DFT results

At the r²SCAN level, the (110) surface of RhCo2Al3 in P4/mmm (4.1 Å film) (remark: doubtful) shows a surface formation energy of 2.23 J/m². At the BEEF-vdW level, a Ti3Cu2Al4(001) slab in #12 (film thickness 6.8 Å) (remark: doubtful: it includes the strain energy of another functional's geometry) shows a surface formation energy of 1.74 J/m². According to HSE06, a CoPd2(100) slab in #12 (film thickness 14.5 Å) (remark: doubtful: it includes the strain energy of another functional's geometry) has a surface formation energy of 1.47 J/m². At the r²SCAN level, a CoAgCu2(11-20) slab in #160 (film thickness 5.2 Å) shows a surface formation energy of 1.45 J/m². According to HSE06, a Na3CoO2(100) slab in #136 (film thickness 9.3 Å) has a surface formation energy of 0.50 J/m². According to r²SCAN, the (11-20) surface of CoCuAl3 in R3m (4.1 Å film) has a surface formation energy of 1.31 J/m². According to r²SCAN, a Pd2Au2AgCu2(001) slab in #12 (film thickness 5.9 Å) has a surface formation energy of 1.46 J/m². According to PBEsol, a Pd7SnP2(110) slab in #69 (film thickness 7.9 Å) has a surface formation energy of 1.30 J/m². According to PET-OMAD-S (machine-learned potential), a Hf4MoPd3(110) slab in #123 (film thickness 9.2 Å) has a surface formation energy of 1.73 J/m². According to r²SCAN, an AlB2-type zirconium diboride(10-11) slab (film thickness 12.9 Å) has a surface formation energy of 2.94 J/m². According to optB88-vdW, a Rh5NiIn6(001) slab in #10 (film thickness 13.7 Å) (remark: doubtful: it includes the strain energy of another functional's geometry) has a surface formation energy of 1.11 J/m². According to r²SCAN, the (110) surface of Heusler TiCo2Al in Fm-3m (4.1 Å film) (remark: doubtful) has a surface formation energy of 2.47 J/m². According to HISS+SOC, a Ba4Sr3Ca2(100) slab in #12 (film thickness 9.0 Å) (remark: doubtful: it includes the strain energy of another functional's geometry) has a surface formation energy of 0.37 J/m². According to PBEsol, a Ti4AlSiC2(11-20) slab in #187 (film thickness 4.5 Å) has a surface formation energy of 2.68 J/m². At the PBEsol level, a WRhPt(100) slab in #107 (film thickness 5.5 Å) shows a surface formation energy of 2.94 J/m². According to r²SCAN, a Zr3Ga5(100) slab in #63 (film thickness 8.8 Å) has a surface formation energy of 2.04 J/m².